Computed values

crystal & case & theory & remark & E(separated products) − E(separated reactants) [eV] \\
\hline
unsaturated bond on Si coordinated by two Si atoms and one O atom close to where the HfO2/SiO2 film meets the Si(001) surface (model 2) & 0.5 Å into the Si from interface 1, the upper (001) face of Si against SiO2, total charge 0, reaction: Si• + HF → Si-F + H & r²SCAN & one path at one site in one model; not checked against measurements & -0.34 \\
dangling bond on a silicon atom with two Si and one O nearest neighbors, in the vicinity of the Al2O3/Si(001) interface & 0.6 Å into the Si from interface 2, the lower (001) face of Si against Al2O3, total charge 0, reaction: Si• + HCl → Si-Cl + H & RPBE & one path at one site in one model; an end point may not be fully relaxed; not checked against measurements & 1.00 \\
SiO2 on Si(110) & Si dangling bond (backed by three Si, a centre of the Pb family) near the interface, 0.7 Å into the Si from interface 2, total charge 0, reaction: Si• + HF → Si-F + H & HISS & one path at one site in one model; an end point may not be fully relaxed; not checked against measurements & 0.49 \\